First-principles data

Task: estimate the r²SCAN+rVV10 result for tetragonal BiAl2Te4 in I4/m.
Answer: average Bader charge of Bi 0.65 e, average Bader charge of Al 1.98 e and average Bader charge of Te -1.15 e